TASK on r²SCAN+rVV10 geometries run on parallel-plate capacitor of wurtzite-type Al₀.₆₇Sc₀.₃₃N(0001) with both Mo(110) plates grounded, 8 cation planes thick, ordered alloy with zigzag chains of the rarer cation, at -1% biaxial strain, bcc Mo strained to fit the film, abrupt single-domain model (remark: the same calculation in r2SCAN+rVV10 missed its lab check; the electrode is strained by up to 5.3%; includes any change in the interface's bonding) finished: change in electron Schottky barrier height on polarization reversal (P away from minus toward the electrode) = 0.13 eV
TASK on r²SCAN+rVV10 geometries run on short-circuited W(110)/Hf₀.₅Zr₀.₅O₂(001)/W(110) capacitor with a polar Pca2_1 film, 8 cation planes thick, ordered alloy, bcc W strained to fit the film, abrupt single-domain model, polarization counted from cubic fluorite, with Hf in place of all the outermost cations at its top interface, at the bottom electrode (remark: the same calculation in r2SCAN+rVV10 missed its lab check; includes any change in the interface's bonding) finished: change in electron Schottky barrier height on polarization reversal (P away from minus toward the electrode) = -0.56 eV
LDA on r²SCAN+rVV10 geometries run on shorted metal-ferroelectric-metal structure of Pca2_1 Hf₀.₅Zr₀.₅O₂(001) with Ti-terminated TiN(111) as top and bottom electrodes, 8 cation planes thick, ordered alloy, rock-salt TiN strained to fit the film, abrupt single-domain model, polarization counted from cubic fluorite, with Nb in place of all the outermost cations and 1/2 O added for each outermost cation at its top interface, at the top electrode (remark: the same calculation in r2SCAN+rVV10 missed its lab check; includes any change in the interface's bonding) finished: change in electron Schottky barrier height on polarization reversal (P away from minus toward the electrode) = 0.31 eV
TASK on r²SCAN+rVV10 geometries run on (0001)-oriented wurtzite Al₀.₈₆Sc₀.₁₄N between short-circuited (110)-oriented WSi₂ electrodes, 8 cation planes thick, ordered alloy with zigzag chains of the rarer cation, tetragonal WSi2 strained to fit the film, abrupt single-domain model (remark: the same calculation in r2SCAN+rVV10 missed its lab check; the electrode is strained by up to 7.7%; an electrode reconstructed; includes any change in the interface's bonding) finished: change in electron Schottky barrier height on polarization reversal (P away from minus toward the electrode) = -0.44 eV